We ran r²SCAN+rVV10 on the band of the Zn-O stretch of OH bonded to two Zn (one mode per cell) at the reacting site after the step O-AlCl2* + H2O → O-AlCl(OH)* + HCl (earlier: AlCl3 monomer binds at O-H and loses Cl as HCl) on amorphous InGaZnO4 with 6.9 OH/nm² (cell covering 1.2 square nanometres) (remark: one small patch, and a learned potential made the glass; noisy force constants; the product may have lower forms; less sure, as it couples to atoms that were held) and found that its weight of the assigned motion in the band is 69 %.
We ran r²SCAN+rVV10 on the band of the torsion of OH bonded to Si (one mode per cell) at the reacting site before the step Zn-O-H* + Hf(NMe2)4 → Zn-O-Hf(NMe2)3* + HNMe2 (earlier: ZnMe2 binds at O-H and loses Me as CH4, then H2O replaces the grafted group's Me with OH, releasing CH4) on alpha-cristobalite SiO2 (101) surface carrying 4.9 × 10¹⁴ single silanols/cm² (cell covering 1.6 square nanometres) and found that its weight of the assigned motion in the band is 80 %.